Simulation summary

At the PBE level, monoclinic W₃Ge₂Si₄ in No. 12 (remark: without LO-TO splitting) shows a highest optical phonon frequency at Γ of 416 cm⁻¹. According to r2SCAN, a Zn-for-Al substitution in tetragonal AlLaCaO₄ in No. 107 (1 out of 5) has a substitution energy of 6.65 eV. According to LDA, a Zr-for-In substitution in trigonal InCuSSe in No. 156 (1 out of 9) has a density of states within about 0.4 eV of the Fermi energy of 0.284 states/eV per atom. At the PBE level, an In-for-Si substitution (5-fold site) in tetragonal IrCaSi₃ in No. 107 (1 out of 15) shows a density of states within about 0.4 eV of the Fermi energy of 0.347 states/eV per atom.